First-principles data

| formula | symmetry | system | theory | result |
|---|---|---|---|---|
| BiSnNi | R-3m | - | r2SCAN+rVV10 | computed band gap with SOC 0.00 eV |
| AlScN (Al content 63.3%) | P6_3mc | random alloy | DFT-HSE06 | computed band gap with SOC 4.55 eV |
| Al0.754Ga0.246P | F-43m | random alloy | DFT-HSE06 | computed band gap with SOC 2.26 eV; computed band gap bowing parameter 0.06 eV |
| Ba4Nb1.5Ta0.5O9 | P6_3/m | random alloy | DFT-HSE06 | computed band gap with SOC 5.22 eV; computed band gap bowing parameter 0.22 eV |